DFT results

Tl3Co2Mn (P4/mmm, No. 123) was studied in DFT-HSE06, where its total magnetic moment per atom equals 1.5 Bohr magnetons per atom. InB3N2P2 (Pmm2, No. 25) ((010) plane strained biaxially by +3%, remaining dimensions unchanged) was studied in DFT (LDA) (remark: doubtful: the gap is so narrow that the bands may be crossed or inverted), where its computed VBM–CBM gap equals 0.1 eV. Within DFT (LDA), ferrous telluride (Cmcm, No. 63) (lattice fixed to that of VTe) is found to have a D(E) averaged from about 0.4 eV below to about 0.4 eV above EF of 1.596 states/eV per atom and a maximum atom-resolved spin moment of 2.243 μB. In the lab, unstrained FeTe (P4/nmm) shows an ordered moment of 2 μB (for Fe). Within GLLB-SC, CuAlSSe (I212121) (+2% biaxial strain in the (010) plane) is found to have a computed VBM–CBM gap of 3.0 eV. Mg2Pb3S3Se2 (Imm2) was studied in MACE-MPA-0 (machine-learned potential), where its enthalpy of formation equals -0.8 eV/atom. Within DFT-r2SCAN, Zn3Be2S5 (R3m, No. 160) is found to have a directionally averaged hole effective mass (harmonic mean) of 0.521 mₑ. Y4CNS2 (P2/m, No. 10) ((001) plane strained biaxially by -0.8%) was studied in DFT-r2SCAN, where its volume per atom equals 18 Å^3/atom. Mo4SiGe (Pmc2_1, No. 26) was studied in DFT-PBEsol, where its ΘD (elastic) equals 349.6 K. Within rev-vdW-DF2, HgAlBr4 (P-1) is found to have an effective mass of electrons of 1.11 mₑ. Within rev-vdW-DF2, Ba2TlPCl2 (P-6m2) (-2.25% uniaxial strain along [1-100]) is found to have a strain-induced change in total energy of 1.694 meV per atom and a σ_uniaxial (tensile > 0) of -0.665 GPa. Ga2TeSe2 (P1, No. 1) ((001) plane strained biaxially by -2.4%) was studied in DFT-HSE06, where its computed VBM–CBM gap equals 2.0 eV. Within HISS, Ag5Co6Nb (Cmmm, No. 65) (remark: doubtful) is found to have a volume per atom of 16 Å^3/atom. Within DFT-PBEsol, Au3Ge (I4/mmm, No. 139) is found to have a volume per atom of 17 Å^3/atom. CuBa2Cl6 (I4/mmm, No. 139) was studied in DFT-r2SCAN, where its volume per atom equals 25 Å^3/atom. AlB4N5 (I-4, No. 82) was studied in PET-MAD-S 1.6 (machine-learned potential), where its incompressibility equals 361 GPa. Within DFT-HSE06, KNbO3 (Amm2) (at 2.5 GPa) is found to have an effective mass of electrons of 0.50 mₑ. ZrCaSeO6 (P312, No. 149) was studied in optB88-vdW, where its computed VBM–CBM gap equals 2.0 eV. MnLa2KO5 (Immm, No. 71) (parallel spins) was studied in DFT-r2SCAN, where its computed VBM–CBM gap equals 0.0 eV. PdPt3Al8 (Pm-3m) was studied in DFT-r2SCAN (remark: doubtful), where its refractive index n (λ = 589 nm) equals 0.460 and its refractive index n (λ = 193 nm) equals 1.006. AuSr2O2I (R-3m, No. 166) was studied in SevenNet-l3i5 (machine-learned potential), where its volume per atom equals 25 Å^3/atom. Within r²SCAN+D3(BJ), MgAt2 (P-3m1) is found to have an incompressibility of 17 GPa. CsSe3Cl (R3m, No. 160) was studied in DFT-PBEsol, where its enthalpy of formation equals -0.4 eV/atom. Within HSE12s, Hf2Nb2WC5 (R3m) is found to have a volume per atom of 11 Å^3/atom. Within PET-OMat-S (machine-learned potential), Ni6FeW (P4/mmm, No. 123) (P = 5 GPa) is found to have a volume per atom of 11 Å^3/atom. Within DFT-r2SCAN, B5PAs3Sb (R3m, No. 160) ((10-10) plane strained biaxially by +1%) is found to have a volume per atom of 14 Å^3/atom. orthorhombic CoMnSi (Pnma, No. 62) ((001) plane strained biaxially by +3%) was studied in PET-OMat-S (machine-learned potential), where its strain-induced change in total energy equals 16.99 meV per atom and its ⟨σ∥⟩ (tension positive) equals 7.174 GPa. Within HSEsol, C4H9N7 (P21/m) (at 8 GPa) is found to have a computed smallest valence-to-conduction band gap at the same k-point of 5.657 eV. Within vdW-DF-cx, LiAg3La4 (Pmm2, No. 25) (remark: doubtful: it includes the strain energy of another functional's geometry) is found to have an enthalpy of formation of -0.1 eV/atom. FeGaO4 (I41md) was studied in DFT-r2SCAN, where its volume per atom equals 9 Å^3/atom. Within DFT-PBEsol, RuNb5 (P4/mmm, No. 123) ((001) plane strained biaxially by -2%) is found to have a computed VBM–CBM gap of 0.0 eV. Within DFT-PBEsol, FeCuSb2O6 (R3) (remark: doubtful: the cells may be in different spin or electronic states, so their differences needn't come from the stated change) is found to have a computed VBM–CBM gap of 0.0 eV. Within DFT-r2SCAN, CuRb2BrCl2I (Amm2, No. 38) (remark: not the ground state; doubtful: two programs disagree under PBEsol) is found to have a maximum atom-resolved spin moment of 0.462 μB.